Computed values

compound  symmetry  functional  result
Ni3GeS  Pmc2_1  r2SCAN  occupation n_3p per S atom 4.6; S 3p-band center vs. E_F (occupied states) -5.56 eV
TaPt3Zn2  P4/mmm  r2SCAN  bulk resistivity times mean free path along the axis where the product is largest 12.1 ×10⁻¹⁶ Ω m²
potassium telluride (K5Te3)  I4/m  r2SCAN+rVV10  ΔH_f -1.2 eV/atom
calcium lanthanum titanium oxide (CaLa2TiO6)  R-3  r2SCAN  occupation n_5d per La atom 1.2; DOS-weighted average of E − E_VBM over occupied La 5d states -2.21 eV; occupation n_4f per La atom 0.2; DOS-weighted average of E − E_VBM over occupied La 4f states -1.36 eV; occupation n_3d per Ti atom 1.9; DOS-weighted average of E − E_VBM over occupied Ti 3d states -2.74 eV
C7HClKNO4  P2_1/c  r2SCAN+rVV10  K-site V_zz -0.78 ×10²¹ V/m²; K quadrupolar asymmetry parameter η_Q 0.92; abs(C_Q) for K 1.14 MHz; K NQR frequency ν_NQR (highest line) 0.648 MHz; N-site V_zz -7.17 ×10²¹ V/m²; N quadrupolar asymmetry parameter η_Q 0.39
silver gold antimonide (AgAuSb4)  P2_1/c  r2SCAN+rVV10  interband contribution to ε_2 at 3 eV 16; interband contribution to ε_2 at 5 eV 4.7
TaV2Rh  Ama2  r2SCAN  bare Drude plasma energy 3.56 eV; lowest unscreened intraband plasma energy over electric-field directions 3.49 eV; energy of the lowest-lying plasmon 10.79 eV; plasmonic figure of merit −ε′/ε″ at 633 nm 0.23; total solar absorptance of an opaque surface 33 %; daylight transmittance of a 10 nm film 11 %
Li3CmI6  C2  HSE06  theoretical E_gap 3.9 eV
cesium thallium chloride (CsTlCl3)  I4/m  r2SCAN+rVV10  ab-plane hole mass 1.9 m0; hole effective mass along the c axis 0.31 m0
potassium iron fluoride (K2FeF6)  C2/m  r2SCAN+U  mean Fe spin magnetic moment including the spin polarization it induces 4 μ_B
Pb2NiPuO8  Cmmm  HSE06  largest sphere-integrated Pu moment magnitude 2.14 μ_B; largest sphere-integrated Ni moment magnitude 1.73 μ_B; largest sphere-integrated O moment magnitude 0.16 μ_B
Bi3EuO4Cl3  I4mm  HSE06  theoretical E_gap 0.0 eV